Task: estimate the MACE-MPA-0 (machine-learned potential) result for Cu2HgIn2S5 [Cm].
Answer: bulk modulus B0 58 GPa

Q: What does GGA-PBEsol give for GaB3P4 [Amm2]?
A: The bulk modulus B0 is 125 GPa.

Q: What does HSE06 hybrid DFT give for CsAsS3 [Immm]?
A: The bulk modulus B0 is 7 GPa.

Q: What does MACE-MPA-0 (machine-learned potential) give for Pd2CoNiSb8 [P-1]?
A: The bulk modulus B0 is 86 GPa.

Task: estimate the PET-OMat-S (machine-learned potential) result for NbVMoSi [Ama2].
Answer: bulk modulus B0 191 GPa

Q: What does r2SCAN meta-GGA give for Mg2GePbP4 [I-4]?
A: The bulk modulus B0 is 63 GPa.

Q: What does GGA-PBEsol give for Rb2Na2MgCd3Bi4 [Fmm2]?
A: The bulk modulus B0 is 17 GPa.

Q: What does GGA-PBEsol give for Ca2Rh [I4/mcm]?
A: The bulk modulus B0 is 48 GPa.

Task: estimate the PET-MAD-S 1.6 (machine-learned potential) result for Ca3AuIn3SiGe [P-6].
Answer: bulk modulus B0 56 GPa

Q: What does GGA-PBEsol give for MnGa3 [P42/mnm]?
A: The bulk modulus B0 is 111 GPa.

Q: What does PET-OMAD-S+D3(BJ) (machine-learned potential) give for In3GaTe2S2 [Pm]?
A: The bulk modulus B0 is 35 GPa.

Q: What does r2SCAN meta-GGA give for CsRb2Au3Sb2 [R-3m]?
A: The bulk modulus B0 is 19 GPa.

Task: estimate the GGA-PBEsol result for Be3HgTeS3 [R3m].
Answer: bulk modulus B0 73 GPa

Task: estimate the PET-OMAD-S (machine-learned potential) result for Zn6Se5Te [P31m].
Answer: bulk modulus B0 59 GPa

Task: estimate the GGA-PBEsol result for TaNb2W6Al3 [Immm].
Answer: bulk modulus B0 227 GPa

Q: What does PET-MAD-S 1.6+D3(BJ) (machine-learned potential) give for In2AlGaSSe3 [Pm]?
A: The bulk modulus B0 is 29 GPa.